Formula	Symmetry	System	experimental value	Theory	Result
HfSn3S8	R-3m, #166	-	-	PET-OMat-S (machine-learned potential)	lowest optical phonon at the zone centre (negative if imaginary) 37.40 cm⁻¹
In2GaAl2P5	Cm	-	-	PET-MAD-S 1.6 (machine-learned potential)	lowest optical phonon at the zone centre (negative if imaginary) 62.06 cm⁻¹
GeSnSe4	-	sheet, biaxial in-plane strain ε = +1.6%	-	LDA	lowest optical phonon at the zone centre (negative if imaginary) 63.83 cm⁻¹
GaNO4	I-4, #82	-	-	PBEsol	lowest optical phonon at the zone centre (negative if imaginary) 159.6 cm⁻¹; mean electronic relative permittivity 3.130
BN	-	sheet, +3% biaxial strain in its plane	-	Tersoff (force field)	lowest optical phonon at the zone centre (negative if imaginary) 896.0 cm⁻¹
Rb3LiGe4	Pnma, #62	-	-	PET-OMat-S+D3(BJ) (machine-learned potential)	lowest optical phonon at the zone centre (negative if imaginary) -25.81 cm⁻¹
NbSiO4	I41md	-	-	MACE-MPA-0 (machine-learned potential)	lowest optical phonon at the zone centre (negative if imaginary) 30.91 cm⁻¹
B2NP	P3m1	-	-	PET-OMAD-S (machine-learned potential)	lowest optical phonon at the zone centre (negative if imaginary) 266.5 cm⁻¹
CuPt-ordered In2PAs	R3m	+0.5% uniaxial strain along [0001]	-	r²SCAN	lowest optical phonon at the zone centre (negative if imaginary) 49.77 cm⁻¹
LiCuBr2	P4/mmm	-	-	PBE	lowest optical phonon at the zone centre (negative if imaginary) -39.82 cm⁻¹
GeBi2Te4	I-4m2, #119	-	-	PET-OMAD-S (machine-learned potential)	lowest optical phonon at the zone centre (negative if imaginary) -86.26 cm⁻¹
ZrTiO4	I-4m2	+2% biaxial strain in the (001) plane, other dimensions held	ZrTiO4 (Pbcn): refractive index 2.2 (film, at 500 nm)	LDA	lowest optical phonon at the zone centre (negative if imaginary) -197.4 cm⁻¹; mean electronic relative permittivity 5.667; long-wavelength refractive index (mean over directions) 2.381; birefringence (extraordinary less ordinary index) -0.141